DFT results

| compound | space group | case | functional | remark | result |
|---|---|---|---|---|---|
| monoclinic HfO2 | P21/c | interstitial Ta, net spin 1 μB at charge +2 and 0 μB at charge +1 | HISS | such values missed their lab check | vertical emission energy for radiative electron capture at charge state +2 0.92 eV; vertical excitation energy from the defect level to the CBM, initial charge state +1 2.50 eV |
| bare α-Al2O3(0001) | - | C atom (bonded to H, 2 C and Pt; one of 3 alike) of intact adsorbed Pt(MeCp)Me3, coverage 0.73 per nm² | HSE06 ΔSCF on r2SCAN+rVV10 geometries | not checked against measurements | core-level C 1s binding-energy shift (relative to C bonded to H, 2 C and Pt in gaseous Pt(MeCp)Me3, 1.41, 1.43 and 2.33 Å from its heavy neighbours) -0.05 eV |
| amorphous In-Ga-Zn oxide (In:Ga:Zn = 4:2:3) | - | In atom (with a share of the trapped electrons; neighbours O at 2.16, 2.18, 2.25 and 2.38 Å; nearest metal Zn at 2.70 Å; 5.1 Å from the defect) at interstitial H (charge -1; as a hydroxyl; nearest metals In at 2.4 Å, In at 2.5 Å, Ga at 2.9 Å, Ga at 2.9 Å and In at 3.1 Å) | DFT-r2SCAN | such values missed their lab check, which had only other elements; a learned potential made the glass; it may ionize in a larger cell; metals trap two of the electrons, and in HSE06 such forms are almost never as stable as charge +1; includes a lasting rearrangement of the glass | ¹¹⁵In NMR quadrupolar coupling parameter C_Q -196 MHz; asymmetry parameter η of the electric field gradient tensor 0.24 |
| regular Si-Si bond near the interface of SiO2 on relaxed Si0.25Ge0.75(001) | - | 0.7 Å into the Si0.25Ge0.75 from interface 2, total charge +1, reaction: Si-H-Si → Si-Si + H on a nearby anion | DFT-HSE06 | one path at one site in one model; the products have a lower arrangement; not checked against measurements | ETS − EFS 1.39 eV; reaction energy (negative = exothermic) 0.47 eV |